Relaxed structures from a DFT study of these cases:
- bulk polar (Pca21) HfO2; stress-free
- bulk fcc Rh; stress-free
- a shorted capacitor of polar (Pca21) HfO2 (001) between Rh(110) electrodes; 8 cation planes thick, fcc Rh strained to fit the film, abrupt single-domain model

They can include metastable forms, forms that only their symmetry keeps from distorting, and reference structures, such as a clean host or a free molecule. Many lattices were held, and may come from another functional. Learned potentials proposed many of the starting structures, and made any amorphous part.

A periodic stack of film and electrode (48 Hf, 96 O and 56 Rh atoms), relaxed in r2SCAN+rVV10 with its third lattice vector free:
200
Lattice="5.2214 0 0 0 15.0354 0 -1.8552 4.4704 30.7175" pbc="T T T"
Hf 2.434 2.605 0.012
Hf 5.047 9.791 0.001
Hf 5.043 4.75 0.069
Hf 2.435 7.644 0.066
O 3.336 0.834 0.552
O 0.708 1.498 0.639
O 3.317 10.892 0.629
O 0.725 11.56 0.561
O 3.303 5.863 0.66
O 0.691 6.531 0.651
O 4 13.5 1.136
O 1.39 13.93 1.135
O 3.971 3.456 1.307
O 1.368 3.884 1.303
O 3.981 8.514 1.298
O 1.359 8.937 1.301
Hf 0.182 12.536 2.407
Hf 2.792 14.894 2.406
Hf 0.194 2.486 2.512
Hf 2.793 4.877 2.52
Hf 0.18 7.519 2.514
Hf 2.803 9.91 2.506
O 4.532 0.801 3.142
O 1.924 11.598 3.139
O 1.953 1.544 3.162
O 4.554 5.815 3.19
O 1.942 6.578 3.187
O 4.564 10.851 3.153
O 3.839 13.509 3.675
O 1.229 13.927 3.674
O 3.86 3.481 3.777
O 1.248 3.89 3.773
O 3.857 8.505 3.764
O 1.248 8.913 3.767
Hf 2.453 2.529 5.019
Hf -0.158 4.841 5.031
Hf 2.453 7.553 5.026
Hf -0.157 9.87 5.01
Hf 2.444 12.568 4.965
Hf -0.165 14.867 4.967
O 3.29 10.844 5.647
O 0.683 1.552 5.665
O 3.304 5.826 5.695
O 0.691 6.567 5.689
O 0.694 11.591 5.659
O 3.309 15.849 5.669
O 3.999 13.506 6.225
O 1.389 13.934 6.224
O 3.997 3.48 6.29
O 1.39 3.894 6.284
O 4.001 8.503 6.267
O 1.386 8.916 6.271
Hf 0.189 2.522 7.53
Hf 2.799 4.852 7.536
Hf 0.182 7.54 7.526
Hf 2.794 9.882 7.512
Hf 0.186 12.56 7.497
Hf 2.796 14.88 7.501
O 1.951 1.562 8.188
O 4.553 5.826 8.219
O 1.95 6.572 8.189
O 4.564 10.837 8.156
O 1.946 11.6 8.165
O 4.552 15.848 8.185
O 3.863 3.483 8.809
O 1.249 3.901 8.798
O 3.858 8.502 8.765
O 1.248 8.917 8.773
O 3.854 13.507 8.758
O 1.244 13.937 8.756
Hf 2.446 2.527 10.049
Hf 2.462 7.546 10.02
Hf -0.163 9.883 10.017
Hf 2.435 12.562 10.023
Hf -0.171 14.875 10.027
Hf -0.16 4.841 10.059
O 3.268 10.818 10.637
O 0.658 11.617 10.644
O 0.673 1.574 10.694
O 3.309 5.833 10.749
O 0.697 6.576 10.672
O 3.287 15.837 10.686
O 3.996 3.472 11.342
O 1.395 3.907 11.324
O 3.99 8.5 11.27
O 1.393 8.911 11.28
O 3.98 13.498 11.283
O 1.364 13.945 11.284
Hf 0.176 7.536 12.482
Hf 2.796 9.909 12.522
Hf 0.181 12.551 12.539
Hf 2.796 14.863 12.54
Hf 0.206 2.497 12.564
Hf 2.832 4.835 12.585
O 2 11.681 13.044
O -0.61 10.764 13.063
O -0.641 15.794 13.149
O -0.582 5.773 13.188
O 1.926 6.558 13.226
O 1.987 16.624 13.173
O 1.312 3.902 13.845
O 3.887 8.46 13.776
O 1.225 8.906 13.787
O 3.864 13.475 13.812
O 1.26 13.96 13.823
O 3.907 3.432 13.901
Hf 2.441 7.598 14.96
Hf -0.234 9.881 15.033
Hf 2.394 12.565 15.018
Hf 2.407 2.435 15.092
Hf -0.14 4.755 15.061
Hf -0.217 14.855 15.061
O 3.084 10.661 15.296
O 0.541 11.717 15.338
O 3.437 5.865 15.446
O 0.518 16.678 15.527
O 3.164 15.694 15.557
O 1.092 6.324 16.161
O 3.896 8.349 16.33
O 1.263 8.854 16.271
O 1.279 3.799 16.371
O 3.868 13.43 16.364
O 1.241 13.982 16.396
O 3.868 3.526 16.48
Hf 2.617 5.096 17.217
Hf 2.687 9.929 17.342
O -0.55 10.543 17.354
Hf 0.137 12.436 17.39
Hf 0.156 7.588 17.598
O 2.056 11.793 17.626
Hf 2.763 14.815 17.576
Hf 0.153 17.483 17.557
O -0.65 15.669 17.81
O 1.969 16.648 17.765
O -0.927 5.972 17.937
Rh -0.673 9.486 19.161
Rh 1.899 8.752 19.609
Rh 1.896 12.676 19.602
Rh -0.778 4.866 19.667
Rh 1.799 4.933 19.679
Rh -0.758 12.611 19.809
Rh -0.762 16.256 19.841
Rh 1.857 16.273 19.839
O -0.788 8.143 20.556
Rh 0.608 6.83 20.95
Rh 3.067 6.791 21.01
Rh 0.523 3.146 21.058
Rh 3.135 3.137 21.057
Rh 0.597 10.742 21.058
Rh 3.147 10.74 21.067
Rh 0.546 14.38 21.112
Rh 3.152 14.381 21.131
Rh -0.772 4.988 22.441
Rh 1.839 5.017 22.45
Rh 1.853 8.778 22.378
Rh -0.762 8.87 22.432
Rh 1.857 12.532 22.436
Rh -0.762 16.289 22.431
Rh 1.847 16.278 22.423
Rh -0.751 12.529 22.53
Rh 0.535 6.912 23.76
Rh 3.156 6.907 23.776
Rh 0.555 10.641 23.815
Rh 3.157 10.643 23.82
Rh 0.551 14.423 23.825
Rh 3.157 14.432 23.831
Rh 0.547 18.15 23.779
Rh 3.158 18.157 23.778
Rh -0.755 5.039 25.126
Rh 1.853 5.041 25.122
Rh -0.767 8.709 25.165
Rh 1.846 8.715 25.169
Rh -0.749 12.574 25.203
Rh 1.859 12.574 25.174
Rh -0.765 16.289 25.198
Rh 1.852 16.292 25.178
Rh 0.54 18.173 26.444
Rh 3.152 18.201 26.442
Rh 0.546 10.622 26.48
Rh 3.155 10.658 26.473
Rh 3.16 6.782 26.639
Rh 0.544 6.768 26.662
Rh 0.543 14.521 26.661
Rh 3.15 14.531 26.693
Rh -0.754 8.813 27.74
Rh 1.851 8.787 27.736
Rh 1.857 12.477 27.739
Rh -0.765 12.47 27.764
Rh 1.836 4.866 27.935
Rh -0.755 4.862 27.961
Rh -0.77 16.469 27.954
Rh 1.87 16.482 27.972
O -0.782 18.155 29.287
O 1.831 18.21 29.284
O 1.862 8.144 29.588
O -0.746 8.197 29.588
O 1.88 13.111 29.585
O -0.731 13.209 29.579
Hf 0.6 17.079 30.593
Hf 3.212 19.285 30.595
